compound	case	method	remark	⁶⁹Ga isotropic hyperfine coupling [MHz]	b(⁶⁹Ga) (axial hf term, A∥ = a + 2b) [MHz]
gallium nitride (GaN)	Ir_Ga, charge 0, spin 1, about Cs symmetry, nucleus: Ga with 4 N at 1.93 to 1.95 Å, 3.15 Å from the atom with the most spin, mean of 2 alike	HSE	the isotropic part lacks core polarization	7.75	-1.09